Calculated properties

We ran ωB97M-V/SMD//B3LYP-D4 on the aqueous cleavage of the Si-O bond of SiF-O at a corner of the cube Si8O12, whose other corners bear H (a cluster model of SiO2) by F⁻ (explicit solvation by 3 further H2O, 1 mol dm⁻³ etchant, by an associative mechanism) (remark: this method missed its lab check; the change with temperature is unreliable) and found that its Gibbs free energy barrier at 80 °C (largest rise from the reactants or any preceding minimum) is 77.5 kJ/mol and its log10 of the per-bond transition state theory rate in s⁻¹ at 80 °C in 1 M etchant is 1.4.

We ran r2SCAN-D4//ωB97X-D3(BJ) on the reactant complex of the gas-phase protolysis MoH2(EtCp)2 + CH3OH → MoH2(CH3O)(EtCp) + EtCpH (singlet; EtCpH: 1-ethylcyclopentadiene) (remark: not checked against measurements) and found that its enthalpy at 298 K with respect to the infinitely separated reactants is -29.8 kJ/mol.

We ran DLPNO-CCSD(T)/CBS//B3LYP-D4 plus ωB97M-V/SMD solvation on Si–Si bond breaking by F⁻ attack on Si(SiH3)F2-SiH3 in water (cluster model for Si) (1 M etchant, no further explicit water, associative path) (remark: this method missed its lab check; the change with temperature is unreliable; rough, as its top isn't a saddle; with so few waters the barrier may be far off) and found that its log10 of the per-bond transition state theory rate in s⁻¹ at 80 °C in 1 M etchant is 3.8.

When Ir_C in Ti2CN (space group I4_1/amd) (atomically ordered alloy) is calculated with PBEsol on r2SCAN geometries (remark: not checked against measurements), the heat of solution of iridium (references: bulk Ir, diamond-phase carbon) is 5.97 eV.